Simulation summary

MoPt2Si2Ge [Pmc21], (110) surface, 9.8 Å film
functional: r2SCAN+D3(BJ)-ATM+SOC
theoretical electronic band gap: 0.00 eV

Ca2Pt3ZnSi4 [P-4m2], neutral Si interstitial, 40-atom cell
functional: r2SCAN
density of states N(E) averaged over approximately EF ± 0.4 eV: 0.343 states/eV per atom

CuAg₃P₄Se₄ [No. 6]
functional: r2SCAN-L
remark: doubtful: it includes the strain energy of another functional's geometry
ΔHf: -0.07 eV atom⁻¹

Ti₆Ni₇Al₁₆ [No. 225], Cd_Al (12-fold site), 1/16 substitution
functional: PBEsol
density of states N(E) averaged over approximately EF ± 0.4 eV: 0.443 states/eV per atom

Mn₂ReCdGe₂ [No. 66]
functional: r2SCAN+rVV10
average volume per atom: 17.6 Å³/atom

Ti₂VSn₂S₁₀ [No. 12], free-standing 2D crystal, 2L
functional: LDA
total magnetic moment per atom: 0.07 μ_B/atom

niobium monosulfide [No. 156], Gd_Nb, 1/18 substitution
functional: HSE06
density of states N(E) averaged over approximately EF ± 0.4 eV: 0.489 states/eV per atom
electron spin polarization in an energy window around EF: -0.81 %
net magnetic moment of the simulation cell (spin only): 6.985 μ_B
highest spin moment of any atom: 6.980 μ_B

Cu2Ag3Al4 [Fmm2]
functional: PBEsol
density of states N(E) averaged over approximately EF ± 0.4 eV: 0.305 states/eV per atom
energy of mixing ΔE_mix (reference states: Cu₅Al₄ and Ag₅Al₄, both in space group I4/mmm): 35.63 meV/atom

dipotassium ditelluride (112̄0) [No. 194], 13.9 Å thick film
functional: PBEsol
ionisation energy: 3.79 eV

ordered CdS₀.₈₇₅Se₀.₁₂₅ [No. 25], neutral V_Cd (site 5 of 6), calculated in a cell of 32 atoms
functional: vdW-DF3-opt2
theoretical width of the largest electronic gap close to EF: 0.850 eV
theoretical energy gap between occupied and unoccupied states: 0.000 eV

Ba2MgAs2 [Cmc21], Cs substituting for Ba (7-fold site), 1 in 12
functional: optB88-vdW
remark: doubtful: it includes the strain energy of another functional's geometry
substitutional energy: 2.42 eV

ScIn₃Ga₄N₈ [No. 6], Hg_In (site 2 of 3), 1/6 substitution
functional: HSE06
theoretical width of the largest electronic gap close to EF: 1.273 eV
theoretical energy gap between occupied and unoccupied states: 0.000 eV

Zn3Al [I4/mmm], Ge substituting for Al, 1 in 8
functional: r2SCAN+D3(BJ)
density of states N(E) averaged over approximately EF ± 0.4 eV: 0.299 states/eV per atom

ordered CoGe₀.₃₇₅Si₀.₆₂₅ [No. 146], Ir_Co (site 3 of 4), 1/16 substitution
functional: r2SCAN
unit cell dimension a: 6.340 Å
unit-cell edge length c: 15.53 Å
average distance from the dopant site to its 13 nearest neighbors: 2.618 Å
volume change per atom: 1.823 %

Mg2SnSiAs4 [I-4]
functional: r2SCAN
effective mass of electrons: 0.14 m_e

SrInSn₄ [No. 71]
functional: rVV10
remark: doubtful: it includes the strain energy of another functional's geometry
ΔHf: -0.24 eV atom⁻¹